According to r²SCAN, the nearest metal to an H on metal at an O vacancy holding two H (charge 0) in amorphous In-Zn-O with In:Zn = 1:5 (remark: such values missed their lab check; a learned potential made the glass) has a zinc-67 quadrupolar coupling magnitude C_Q averaged across 10 sites where the atom is zinc of 20.9 MHz, a ⁶⁷Zn C_Q magnitude (min of 10 Zn sites) of 9.1 MHz, a maximum magnitude of the ⁶⁷Zn quadrupolar coupling constant C_Q over 10 sites where that atom is Zn of 54.2 MHz and a 1σ dispersion in the magnitude of C_Q (e²qQ/h) for ⁶⁷Zn over 10 zinc sites of 14.2 MHz. According to LAK on r2SCAN geometries, the nearest metal to an H on metal at interstitial H (charge -1) in amorphous In-Ga-Zn-O (In:Ga:Zn = 4:1:1) (remark: such values missed their lab check; a learned potential made the glass; some sites include a lasting rearrangement of the glass; most sites probably have a lower form) has a zinc-67 quadrupolar coupling magnitude C_Q averaged across 10 sites where the atom is zinc of 25.3 MHz, a ⁶⁷Zn C_Q magnitude (min of 10 Zn sites) of 18.2 MHz, a maximum magnitude of the ⁶⁷Zn quadrupolar coupling constant C_Q over 10 sites where that atom is Zn of 39.2 MHz, a 1σ dispersion in the magnitude of C_Q (e²qQ/h) for ⁶⁷Zn over 10 zinc sites of 7.1 MHz, a size of the quadrupole coupling C_Q of ⁶⁷Zn, mean over the 7 sites where it's bonded to 3 O and 1 H of 26.1 MHz and a size of the quadrupole coupling C_Q of ⁶⁷Zn, mean over the 3 sites where it's bonded to 4 O and 1 H of 23.3 MHz. At the HSE06 on r2SCAN geometries level, the nearest metal to an H on metal at an O vacancy holding two H (charge 0) in amorphous Ga-Zn-O with Ga:Zn = 1:5 (remark: such values missed their lab check; a learned potential made the glass; most sites include a lasting rearrangement of the glass) shows a zinc-67 quadrupolar coupling magnitude C_Q averaged across 10 sites where the atom is zinc of 22.6 MHz, a ⁶⁷Zn C_Q magnitude (min of 10 Zn sites) of 14.9 MHz, a maximum magnitude of the ⁶⁷Zn quadrupolar coupling constant C_Q over 10 sites where that atom is Zn of 46.2 MHz, a 1σ dispersion in the magnitude of C_Q (e²qQ/h) for ⁶⁷Zn over 10 zinc sites of 11.1 MHz, a ⁷¹Ga QCC magnitude (C_Q), avg. of 6 sites where the metal is Ga of 14.4 MHz and a lower end of the range of unsigned ⁷¹Ga quadrupole couplings C_Q at 6 such gallium sites of 6.8 MHz.